| Compound | Case | Functional | Remark | Result |
|---|---|---|---|---|
| HfO2/nitrided SiO2/Si(001) | N atom (bonded to 1 Si at 1.70 Å and 2 Hf at 2.04 to 2.05 Å; 0.2 Å into the amorphous SiO2 from the SiO2/HfO2 interface nearest the channel's lower face) in a stack | PBEsol ΔSCF on HSE06 geometries | atoms' shifts narrowly missed their lab check; one small model of the interface | N 1s peak position in binding energy (zero at the Si VBM, one-point experimental calibration) 396.48 eV |
| Si3N4(0001) (β phase, NH2: 6.0 nm⁻², NH: 6.0 nm⁻²) | surface N atom (bonded to 2 H and Si, and to Hf of the adsorbate; 0.1 Å above the adsorbate-free surface's top heavy atom; one of 3 alike) beside the adsorbed product of the step Hf-N-H* + Ti(NMe2)4 → Hf-N-Ti(NMe2)3* + HNMe2 (earlier: HfCl4 binds at N-H and loses Cl as HCl, then NH3 replaces the grafted group's Cl with NH2, releasing HCl (three times)), 0.67 nm⁻² coverage | r2SCAN ΔSCF on r2SCAN+rVV10 geometries | its lab check passed, but had no case like this; the product may have lower forms | N 1s XPS binding energy referred to the vacuum level of the surface before adsorption and calibrated to a single measured peak 402.20 eV; N 1s chemical shift referenced to the substrate's own N 1s line 1.78 eV; ΔBE_initial(N 1s) vs. substrate peak 1.06 eV; final-state term of ΔEB(N 1s) relative to the substrate peak 0.72 eV |
| bare Si(100), with buckled dimers (p(2×2)) | N atom (bonded to 2 C, and to Si of the surface) of intact adsorbed pyridine, coverage 0.85 per nm² | r2SCAN ΔSCF on r2SCAN+rVV10 geometries | less sure, as electrons probably drifted into a level that the hole pulls down | N 1s XPS binding energy referred to the vacuum level of the surface before adsorption and calibrated to a single measured peak 405.40 eV |
| bare TiN(100) | N atom (in C6H18HfN3; bonded to 2 C and Hf, and to Ti of the surface; one of 2 alike) of the adsorbed product of the step Hf(NMe2)4 → Hf(NMe2)3* + NMe2*, coverage 0.86 per nm² | r2SCAN ΔSCF on r2SCAN+rVV10 geometries | its lab check passed, but had no case like this; the program warned about the relaxation's electronic state; the product may have lower forms; the hole is probably overscreened in this small cell | binding energy of the N 1s photoemission line (zero at the Fermi level, calibrated using one measured line) 399.35 eV; N 1s chemical shift referenced to the substrate's own N 1s line 2.13 eV; final-state term of ΔEB(N 1s) relative to the substrate peak 1.19 eV |
| α-quartz SiO2(0001) with 9.7 geminal silanols per nm² | N atom (in C8H26N4Sn; bonded to H, 2 C and Sn; donating an H bond to O) of reacted Sn(NMe2)4 (turned into C8H26N4Sn (with H2 from the slab, on O)), coverage 0.70 per nm² | HSE06 ΔSCF on r2SCAN+rVV10 geometries | its lab check passed, but had no case like this; other products may be lower | N 1s XPS binding energy referred to the vacuum level of the surface before adsorption and calibrated to a single measured peak 405.57 eV |
| Ru(0001)-(2×2) with 0.25 ML of O in hcp sites | N atom (bonded to 3 C) of intact adsorbed NEt3, 0.99 nm⁻² coverage | RPBE ΔSCF on r2SCAN+rVV10 geometries | its lab check passed, but had no case like this | binding energy of the N 1s photoemission line (zero at the Fermi level, calibrated using one measured line) 398.73 eV |
| AlN(10-10) fully covered with Al-NH2 and N-H groups (one NH2 per top Al, one H per top N) | surface N atom (bonded to H and Al, and to Hf of the adsorbate; 0.1 Å above the adsorbate-free surface's top heavy atom) beside the adsorbed product of the step N-H* + N-Hf(NH2)3* → (N)2Hf(NH2)2* + NH3 (earlier: HfCl4 binds at N-H and loses Cl as HCl, then NH3 replaces the grafted group's Cl with NH2, releasing HCl (three times)), 1.08 nm⁻² coverage | r2SCAN ΔSCF on r2SCAN+rVV10 geometries | its lab check passed, but had no case like this; the product may have lower forms | N 1s XPS binding energy referred to the vacuum level of the surface before adsorption and calibrated to a single measured peak 400.71 eV; N 1s chemical shift referenced to the substrate's own N 1s line -0.16 eV; ΔBE_initial(N 1s) vs. substrate peak -0.42 eV; final-state term of ΔEB(N 1s) relative to the substrate peak 0.26 eV |
| Mo(110) surface with a 1/2 ML (2×1) oxygen overlayer in threefold sites | N atom (in C6H18HfN3; bonded to 2 C and Hf, and to Mo of the surface) of reacted Hf(NMe2)4 (split into C6H18HfN3 (on Mo and O) and C2H6N (on Mo)), 0.89 nm⁻² coverage | r2SCAN ΔSCF on r2SCAN+rVV10 geometries | its lab check passed, but had no case like this; other products may be lower | binding energy of the N 1s photoemission line (zero at the Fermi level, calibrated using one measured line) 398.22 eV |
| adsorbate-free Ir (111) facet | N atom (bonded to 2 C and Ta, and to Ir of the surface; one of 3 alike) of intact adsorbed Ta(NMe2)5, 0.98 nm⁻² coverage | PBEsol ΔSCF on r2SCAN+rVV10 geometries | its lab check passed, but had no case like this; partly dissociated, with a bond stretched by over 18% | binding energy of the N 1s photoemission line (zero at the Fermi level, calibrated using one measured line) 398.71 eV |
| hydroxylated m-HfO2(-111) with terminal and bridging OH coverages of 2.3 and 2.3 nm⁻² | N atom (in C6H18HfN3; bonded to 2 C and Hf) of the adsorbed product of the step O-H* + HfCp(NMe2)3 → O-Hf(NMe2)3* + CpH, 0.76 nm⁻² coverage | r2SCAN ΔSCF on r2SCAN+rVV10 geometries | its lab check passed, but had no case like this; the product may have lower forms | N 1s XPS binding energy referred to the vacuum level of the surface before adsorption and calibrated to a single measured peak 402.69 eV |
| bare (0001) surface of α-Al2O3 | N atom (bonded to 2 H and N) of intact adsorbed N2H4, 0.73 nm⁻² coverage | HSE06 ΔSCF on r2SCAN+rVV10 geometries | - | N 1s XPS binding energy referred to the vacuum level of the surface before adsorption and calibrated to a single measured peak 405.93 eV |
| adsorbate-free Cu (111) facet | N atom (bonded to 2 C and Si, and to Cu of the surface) of intact adsorbed SiMe3(NMe2), 1.14 nm⁻² coverage | r2SCAN ΔSCF on r2SCAN+rVV10 geometries | its lab check passed, but had no case like this; the hole is probably overscreened in this small cell | binding energy of the N 1s photoemission line (zero at the Fermi level, calibrated using one measured line) 399.00 eV |